At the r²SCAN level, CeNF (P4/nmm, No. 129) shows an average electron effective mass of 15.00 m_0.
At the r2SCAN+rVV10 level, Li2ScGaBr6 (R3, No. 146) shows an average electron effective mass of 3.50 m_0.
At the r2SCAN+rVV10 level, K3Tl2AgCl6 (C2/m, No. 12) shows an average electron effective mass of 0.67 m_0.
At the r2SCAN+rVV10 level, Cs2CeSnS4 (P2/m, No. 10) shows an average electron effective mass of 16.00 m_0.
At the r²SCAN level, Ag4AlF7 (C2/m, No. 12) shows an average electron effective mass of 0.53 m_0.
According to r2SCAN+U, Li2VO(P2O7) (P21/c, No. 14) has an average electron effective mass of 41.00 m_0.
According to r2SCAN+U+rVV10, CrRhBr6 (C2) has an average electron effective mass of 2.10 m_0.
According to r²SCAN, La2YbSnO6 (R-3) has an average electron effective mass of 0.51 m_0.
According to r2SCAN+rVV10, Tl2TeI2Br4 (I4/m, No. 87) has an average electron effective mass of 0.64 m_0.
According to r2SCAN+rVV10, VOF3 (P21/c, No. 14) has an average electron effective mass of 23.00 m_0.
According to r²SCAN, ZnInGaSe2S2 (P1, No. 1) has an average electron effective mass of 0.21 m_0.
According to r2SCAN+rVV10, Cs2Re2S5 (R-3c, No. 167) has an average electron effective mass of 2.80 m_0.
According to r2SCAN+U, PrMn2O5 (Pbam) has an average electron effective mass of 5.80 m_0.
According to r²SCAN, EuZnAsF (P4/nmm, No. 129) has an average electron effective mass of 0.55 m_0.
According to r2SCAN+rVV10, CsHgScBr6 (P312, No. 149) has an average electron effective mass of 1.10 m_0.
According to r²SCAN, RbCoRhS3 (P21/m, No. 11) has an average electron effective mass of 4.70 m_0.
At the r²SCAN level, KHoP4O12 (C2/c) shows an average electron effective mass of 0.52 m_0.
At the r2SCAN+rVV10 level, Ra2H2S (P-3m1, No. 164) shows an average electron effective mass of 0.66 m_0.
According to r2SCAN+rVV10, C8H8O3 (Cc, No. 9) has an average electron effective mass of 4.60 m_0.
According to r2SCAN+U+rVV10, C4H12Co2N2O8P2 (P-1, No. 2) has an average electron effective mass of 28.00 m_0.
According to r2SCAN+rVV10, C3H10Cl2N2Pd (Pbcm, No. 57) has an average electron effective mass of 2.10 m_0.
According to r²SCAN, NaGeSbO5 (C2/c, No. 15) has an average electron effective mass of 0.38 m_0.
At the r2SCAN+rVV10 level, NaTl2GaI4 (P2/m, No. 10) shows an average electron effective mass of 0.31 m_0.
At the r2SCAN+rVV10 level, C6H4BrCu2N5 (Cc, No. 9) shows an average electron effective mass of 5.30 m_0.
At the r2SCAN+U level, Ra3Fe2AmO9 (P-3m1, No. 164) shows an average electron effective mass of 19.00 m_0.
According to r²SCAN, Y2TiS5 (Pnma, No. 62) has an average electron effective mass of 4.60 m_0.
At the r2SCAN+U level, Ga2AlCrO6 (R3, No. 146) shows an average electron effective mass of 3.50 m_0.
According to r2SCAN+rVV10, C24H40N2O12 (P-1, No. 2) has an average electron effective mass of 41.00 m_0.
At the r²SCAN level, Ra3CaF8 (I4/mmm) shows an average electron effective mass of 0.52 m_0.
At the r2SCAN+rVV10 level, GaH4Br (P1, No. 1) shows an average electron effective mass of 1.20 m_0.
According to r²SCAN, CsRbMoO4 (P21/m, No. 11) has an average electron effective mass of 6.50 m_0.
According to r2SCAN+rVV10, Cs2RhVS4 (Fddd, No. 70) has an average electron effective mass of 28.00 m_0.